Q: What does MVS give for a substitutional Bi impurity at the Ta site (Bi(Ta)) in N1 Ta1 V1 [#156] (1 in 9)?
A: The D(E) averaged from about 0.4 eV below to about 0.4 eV above EF is 0.607 states/eV per atom.

Task: estimate the GGA-PBEsol result for a neutral Te vacancy (VTe) (6-fold site) in Ca6 La1 Te8 [#139] (30-atom cell).
Answer: D(E) averaged from about 0.4 eV below to about 0.4 eV above EF 0.059 states/eV per atom

Task: estimate the r2SCAN+rVV10 result for Al3 Ti2 [#83].
Answer: D(E) averaged from about 0.4 eV below to about 0.4 eV above EF 0.559 states/eV per atom

Q: What does BEEF-vdW give for a substitutional Au impurity at the Pt site (AuPt) (6-fold site) in Pt5 U1 [#216] (20% Au)?
A: The D(E) averaged from about 0.4 eV below to about 0.4 eV above EF is 1.286 states/eV per atom, the electron spin polarization in an energy window around EF is 70.98 %, the total magnetic moment per cell is 1.363 μ_B and the maximum site-projected spin moment is 1.667 μ_B.

Task: estimate the optPBE-vdW result for CoSi4 [P3121].
Answer: D(E) averaged from about 0.4 eV below to about 0.4 eV above EF 0.228 states/eV per atom

Task: estimate the r2SCAN+rVV10 result for a neutral Ni vacancy (VNi) in B1 Ni2 Pt1 [#63] (24-atom cell).
Answer: D(E) averaged from about 0.4 eV below to about 0.4 eV above EF 0.653 states/eV per atom

Q: What does DFT-LDA give for a substitutional Cl impurity at the Se site (ClSe) (site 1 of 3) in Ge3 La8 Se5 [#166] (1 in 10)?
A: The D(E) averaged from about 0.4 eV below to about 0.4 eV above EF is 0.331 states/eV per atom.

Task: estimate the r²SCAN result for TiWMn4 [F-43m].
Answer: D(E) averaged from about 0.4 eV below to about 0.4 eV above EF 1.326 states/eV per atom